Simulation summary

Q: What does ωB97M-V//ωB97X-D3(BJ) give for gaseous RuF(CO)4 (name: tetracarbonylfluororuthenium)?
A: The Ru 4d contribution to the orbital occupied by the extra electron at the optimized anion geometry is 50 %, the C 2p contribution to the orbital occupied by the extra electron at the optimized anion geometry is 19 %, the O 2p contribution to the orbital occupied by the extra electron at the optimized anion geometry is 13 %, the C 2s contribution to the orbital occupied by the extra electron at the optimized anion geometry is 10 %, the F 2p contribution to the orbital occupied by the extra electron at the optimized anion geometry is 4 % and the root-mean-square radius of the excess electron's orbital at the optimized anion geometry is 1.7 Å.

Task: estimate the ωB97M-V//ωB97X-D3(BJ) result for gaseous RuCl3Br (name: bromotrichlororuthenium).
Answer: Ru 4d contribution to the orbital occupied by the extra electron at the optimized anion geometry 83 %, Ru 5s contribution to the orbital occupied by the extra electron at the optimized anion geometry 10 %, Cl 3p contribution to the orbital occupied by the extra electron at the optimized anion geometry 5 % and root-mean-square radius of the excess electron's orbital at the optimized anion geometry 1.2 Å

Q: What does ωB97M-V//ωB97X-D3(BJ) give for gaseous Ru(O)H2 (name: dihydridooxoruthenium)?
A: The Ru 4d contribution to the orbital occupied by the extra electron at the optimized anion geometry is 81 %, the Ru 5s contribution to the orbital occupied by the extra electron at the optimized anion geometry is 12 % and the root-mean-square radius of the excess electron's orbital at the optimized anion geometry is 1.3 Å.

Q: What does ωB97M-V//ωB97X-D3(BJ) give for gaseous Ru(allyl)Cl(CO) (name: (allyl)(carbonyl)chlororuthenium)?
A: The Ru 4d contribution to the orbital occupied by the extra electron at the optimized anion geometry is 79 %, the Cl 3p contribution to the orbital occupied by the extra electron at the optimized anion geometry is 7 %, the C 2p contribution to the orbital occupied by the extra electron at the optimized anion geometry is 7 % and the root-mean-square radius of the excess electron's orbital at the optimized anion geometry is 1.5 Å.